{"compound": "Os₂PO₅", "space_group": "I4₁/amd", "method": "hybrid DFT (HSE06)", "computed Eg [eV]": 0.00}
{"compound": "Hf₄Se₇Te", "space_group": "P3m1", "system": "-3% equibiaxial strain in (0001)", "method": "HSE06+D3(BJ)", "computed Eg [eV]": 0.00}
{"compound": "TaWGe", "space_group": "P6̄2m", "method": "hybrid DFT (HSE06)", "computed Eg [eV]": 0.00}
{"compound": "TaAg", "space_group": "P4/mmm", "method": "HSE12s", "computed Eg [eV]": 0.00}
{"compound": "MgIn₂Te₄", "space_group": "Ama2", "method": "v2-sregTM", "computed Eg [eV]": 0.86}
{"compound": "C₁₀H₆As₄O₄", "space_group": "Fmmm", "method": "r²SCAN+D3(BJ)-ATM", "computed Eg [eV]": 0.00}
{"compound": "Ti₃PtS₈", "space_group": "R3̄m", "system": "(0001) in-plane biaxial strain of +4.5%, no out-of-plane cell relaxation", "method": "HSE06+D3", "computed Eg [eV]": 1.24}
{"compound": "Sb2AsTe", "space_group": "P2/m", "system": "P2/m order with 67% unlike pairs", "method": "DFT-PBEsol", "computed Eg [eV]": 0.00}
{"compound": "ScNbCo₄", "space_group": "F4̄3m", "method": "hybrid DFT (HSE06)", "computed Eg [eV]": 0.00}
{"compound": "B20 CrGe", "system": "at a pressure of 3 GPa", "method": "PBEsol+DMFT", "computed Eg [eV]": 0.00}
{"compound": "CsRbCa₂Bi₂", "space_group": "P4mm", "method": "DFT (LDA)", "computed Eg [eV]": 0.82}
{"compound": "Sr₂CdBi₂", "space_group": "Cmc2₁", "method": "B3LYP", "computed Eg [eV]": 0.81}